Computed values

According to DFT-HSE06, Ga2BN2P (Imm2) has a calculated VBM–CBM gap of 2.12 eV.
According to OFR2, CsCl-type LaTl (Pm-3m) has a calculated VBM–CBM gap of 0.00 eV.